Calculated properties

F/Si(100)-(2×1) (1 ML, one F per dimer atom), C atom (bonded to 3 H and N; C-N 1.45 Å; one of 3 alike) of intact adsorbed HfCp(NMe2)3, coverage 0.85 × 10¹⁴ cm⁻² / HSE06 ΔSCF on r²SCAN+rVV10 geometries (remark: its lab check passed, but had no case like this; partly dissociated, with a bond stretched by over 18%; at best metastable, as a reacted form is lower) / C 1s core ionization energy (relative to the vacuum level of the surface with no adsorbate, calibrated using one experimental peak): 291.55 eV